Computed values

crystal & system & method & remark & greatest depth of the Xe (below the host's highest atom, negative above it) [Å] & closest approach of the projectile to any Pt atom [Å] & greatest recoil energy of any of the slab's Pt atoms [eV] \\
\hline
bare Pt(111) & one impact of a neutral 6.8 eV Xe atom, incident at 45° from the normal, on a line that passes 0.88 Å from Pt at the top and 1.29 Å from Pt at the top, slab at 0 K & r2SCAN molecular dynamics & one trajectory, not a mean & -1.84 & 2.14 & 2.04 \\